CH3NH3AsO2·H2O (P21, monoclinic) was studied in r²SCAN+rVV10, where its CBM effective mass equals 2.20 m_e.

Within r²SCAN+U, BaCuInF7 (C2/c, monoclinic) is found to have a mean net atomic charge of Ba from Bader analysis of 1.77 e, a mean net atomic charge of Cu from Bader analysis of 1.42 e, a mean net atomic charge of In from Bader analysis of 2.19 e and a mean net atomic charge of F from Bader analysis of -0.77 e.

Sc6SbS4 (Cmcm, orthorhombic) was studied in r²SCAN, where its average QTAIM atomic volume of Sc equals 12.4 Å³, its average QTAIM atomic volume of Sb equals 39.0 Å³ and its average QTAIM atomic volume of S equals 24.9 Å³.

RbTiSn2Cl8 (P-1, triclinic) was studied in r²SCAN+U+rVV10, where its atomic volume equals 27.7 Å3/atom.

YMg4In2 (P42/mnm, tetragonal) was studied in r²SCAN, where its ratio of absorption cross-section to particle volume for a small sphere suspended in water at wavelengths of 400 to 700 nm equals 13 μm²/μm³ and its ratio of absorption cross-section to particle volume for a small sphere suspended in water at wavelengths of 700 to 1350 nm equals 4.6 μm²/μm³.

Within r²SCAN, Ca2Pd6Sn (C2/m, monoclinic) is found to have a bare Drude plasma energy of 3.55 eV, an unscreened plasma energy (minimum over polarisation directions) of 3.25 eV, a localised surface plasmon Q factor (−ε1/ε2) for 633 nm light of 0.35, a solar energy absorption of an opaque layer of 38 %, a VLT (10 nm film) of 29 % and a spectral extent of optical hyperbolicity of 0.00 eV.

Within r²SCAN+rVV10 shifted to the HSE06 gap, Re2PCl13 (P21/m, monoclinic) is found to have a lowest photon energy with direct absorption coefficient α_dir ≥ 1 μm⁻¹ of 2.85 eV, a calculated absorption threshold measured from the band-gap energy of 0.08 eV, a lowest photon energy with direct absorption coefficient α_dir ≥ 10 μm⁻¹ of 3.64 eV, a direct absorption coefficient at 589 nm of 0.00 per μm and an ideal solar cell efficiency η (thickness L = 0.5 μm, direct absorption) of 6.1 %.

CaFeF6 (P-1, triclinic) was studied in r²SCAN+U, where its atomic volume equals 13.8 Å3/atom.

KCoTc2O8 (P-3) was studied in HSE, where its magnitude of the largest Co magnetic moment within atomic spheres equals 2.56 μ_B and its magnitude of the largest Tc magnetic moment within atomic spheres equals 0.20 μ_B.

Within r²SCAN, La5ScAg6 (Immm, orthorhombic) is found to have an elastic stiffness C44 of 18.0 GPa, an elastic stiffness C55 of 11.8 GPa and an elastic stiffness C66 of 20.8 GPa.

Within r²SCAN shifted to the HSE06 gap+SOC, beta-uranyl sulphate is found to have a lowest photon energy with direct absorption coefficient α_dir ≥ 1 μm⁻¹ of 3.87 eV, a calculated absorption threshold measured from the band-gap energy of 0.07 eV, a lowest photon energy with direct absorption coefficient α_dir ≥ 10 μm⁻¹ of 4.11 eV, a direct absorption coefficient at 589 nm of 0.00 per μm and an ideal solar cell efficiency η (thickness L = 0.5 μm, direct absorption) of 0.2 %.

Han purple (BaCuSi2O6) (I4/mmm, tetragonal) was studied in r²SCAN shifted to the HSE06 gap, where its lowest photon energy with direct absorption coefficient α_dir ≥ 1 μm⁻¹ equals 4.34 eV, its calculated absorption threshold measured from the band-gap energy equals 0.03 eV, its lowest photon energy with direct absorption coefficient α_dir ≥ 10 μm⁻¹ equals 4.34 eV, its direct absorption coefficient at 589 nm equals 0.00 per μm and its ideal solar cell efficiency η (thickness L = 0.5 μm, direct absorption) equals 0.0 %.

Tb2TeSe2 (Immm, orthorhombic) was studied in r²SCAN+rVV10, where its electron effective mass mn* (density of states) equals 0.50 m_e, its Nc at 300 K equals 8.8e+18 per cm³, its energy offset of the second conduction band from the first equals 0.82 eV, its mh* equals 0.52 m_e, its hole DOS effective mass equals 1.1 m_e and its effective density of states in the valence band at 300 K equals 3e+19 per cm³.

K2ZrRe2N6 (C2/m, monoclinic) was studied in r²SCAN, where its electron effective mass mn* (density of states) equals 1.0 m_e, its Nc at 300 K equals 2.5e+19 per cm³, its energy offset of the second conduction band from the first equals 1.53 eV, its mh* equals 1.8 m_e, its hole DOS effective mass equals 2.4 m_e and its effective density of states in the valence band at 300 K equals 9.3e+19 per cm³.

C11H12FIN4O3 (P1, triclinic) was studied in r²SCAN+rVV10, where its elastic stiffness C24 equals -2.5 GPa, its elastic stiffness C25 equals -1.8 GPa, its elastic stiffness C26 equals 2.1 GPa, its elastic stiffness C34 equals -1.0 GPa, its elastic stiffness C35 equals 11.9 GPa and its elastic stiffness C36 equals 2.5 GPa.

Pd7GaP2Te2 (I4/mmm, tetragonal) was studied in r²SCAN, where its Re(ε) at 633 nm equals -13 and its absorptive part ε2 of the complex permittivity for 633 nm light equals 28.

193Ir Mössbauer spectroscopy of FeIr3 (C2/m, monoclinic) was studied in r²SCAN, where its mean IS (vs. metallic Ir) equals 0.32 mm/s.

Ca3Ni4Ga2 (C2/m, monoclinic) was studied in r²SCAN, where its spectral extent of optical hyperbolicity equals 0.00 eV and its absorptive part ε2 of the interband dielectric function averaged from 800 to 2500 nm equals 29.

Within r²SCAN, Zr2Fe3Sn (P63/mmc, hexagonal) is found to have a calculated band gap with SOC of 0.00 eV.

Within r²SCAN+rVV10, Cs2SnTe2Se (C2/m) is found to have an elastic stiffness C11 of 18.7 GPa, an elastic stiffness C12 of 0.0 GPa, an elastic stiffness C13 of 9.0 GPa, an elastic stiffness C22 of 32.3 GPa, an elastic stiffness C23 of 4.1 GPa and an elastic stiffness C33 of 29.5 GPa.

Within r²SCAN+U, CsFePdF6 (P312, trigonal) is found to have a calculated Eg^dir of 2.62 eV.

Sc3Ag4Si4 (Immm, orthorhombic) was studied in r²SCAN, where its Sc 3d electron count per atom (filled states) equals 1.9, its centroid of the occupied Sc 3d PDOS (EF = 0) equals -2.06 eV, its Ag 4d electron count per atom (filled states) equals 9.7, its centroid of the occupied Ag 4d PDOS (EF = 0) equals -5.94 eV, its Si 3p electron count per atom (filled states) equals 3.4 and its centroid of the occupied Si 3p PDOS (EF = 0) equals -3.29 eV.

Within r²SCAN, Mn2Pt5Cu (I4/mmm, tetragonal) is found to have a bulk modulus of 215 GPa.

Sc5Rh6Zn (Immm, orthorhombic) was studied in r²SCAN, where its atomic volume equals 15.9 Å3/atom.